DFT results

At the PBEsol ΔSCF on r2SCAN+rVV10 geometries level, a surface Co atom (bonded to 9 Co, and to C and Co of the adsorbate; level with the adsorbate-free surface's top heavy atom; one of 3 alike) beside the adsorbed product of the step CCTBA → CO* + C11H10Co2O5* (CCTBA dissociates at its Co-C bond) on uncovered (0001) face of cobalt (coverage 1.19 per nm²) (remark: its lab check passed, but had no case like this; the product may have lower forms; about the mean of a spin-split line) shows a ΔEB(Co 2p3/2) relative to the substrate line of -0.03 eV.
According to RPBE ΔSCF on r2SCAN+rVV10 geometries, a surface Co atom (bonded to 6 Si, and to Cl and W of the adsorbate; 0.5 Å below the adsorbate-free surface's top heavy atom) beside reacted WOCl4 (split into Cl2OW (on Co and Si), Cl (on Si) and Cl (on Co and Si)) on bare CoSi2(111), ending in a Si-Co-Si trilayer (coverage 0.91 per nm²) (remark: its lab check passed, but had no case like this; other products may be lower) has a ΔEB(Co 2p3/2) relative to the substrate line of -0.32 eV.
At the RPBE ΔSCF on r2SCAN+rVV10 geometries level, a Co atom (bonded to 3 C and Co, and to Rh of the surface) of intact adsorbed dicobalt hexacarbonyl tert-butylacetylene on uncovered (111) face of rhodium (coverage 1.01 per nm²) (remark: not checked against measurements; partly dissociated, with a bond stretched by over 18%; at best metastable, as a reacted form is lower; less sure for a transition metal in a compound) shows a core-level Co 2p3/2 binding-energy shift (relative to Co bonded to 5 C and Co in gaseous CCTBA, after adding the adsorbate-free surface's work function) of -3.01 eV.
According to r2SCAN ΔSCF on r2SCAN+rVV10 geometries, a Co atom (in C6H5CoO; bonded to 6 C, and to 3 Ti of the surface) of the adsorbed product of the step CoCp(CO)2 → Co(C5H5)(CO)* + CO* on bare Ti(0001) (coverage 0.84 per nm²) (remark: not checked against measurements; the product may have lower forms; less sure for a transition metal in a compound) has a core-level Co 2p3/2 binding-energy shift (relative to Co bonded to 7 C in gaseous CoCp(CO)2, after adding the adsorbate-free surface's work function) of -3.29 eV, an initial-state part of the Co 2p3/2 shift (relative to Co bonded to 7 C in gaseous CoCp(CO)2, after adding the adsorbate-free surface's work function) of -0.07 eV and a final-state (screening) part of the Co 2p3/2 shift (relative to Co bonded to 7 C in gaseous CoCp(CO)2, after adding the adsorbate-free surface's work function) of -3.22 eV.